Simulation summary

According to r2SCAN+U, HgPuRuO6 [C2/c] has an average QTAIM atomic volume of Hg of 19.4 Å3, an average QTAIM atomic volume of Pu of 15.2 Å3, an average QTAIM atomic volume of Ru of 10.0 Å3 and an average QTAIM atomic volume of O of 13.5 Å3.
At the DFT-r2SCAN level, Ba2IrZn2 [C2/m, #12] shows an average QTAIM atomic volume of Ba of 30.3 Å3, an average QTAIM atomic volume of Ir of 32.4 Å3 and an average QTAIM atomic volume of Zn of 27.6 Å3.
According to r2SCAN+U, Ni2Mn3Sb(PO4)6 [P1, #1] has an average QTAIM atomic volume of Ni of 10.5 Å3, an average QTAIM atomic volume of Mn of 7.7 Å3, an average QTAIM atomic volume of Sb of 8.7 Å3, an average QTAIM atomic volume of P of 2.8 Å3 and an average QTAIM atomic volume of O of 15.0 Å3.
At the DFT-r2SCAN level, Mg2Pt2Ga3 [C2/m, #12] shows an average QTAIM atomic volume of Mg of 6.3 Å3, an average QTAIM atomic volume of Pt of 28.3 Å3 and an average QTAIM atomic volume of Ga of 16.8 Å3.